Simulation summary

Cu2GaAlO4 [P-3m1], (11-20) surface, 5.9 Å film by PBE -> electron affinity 3.89 eV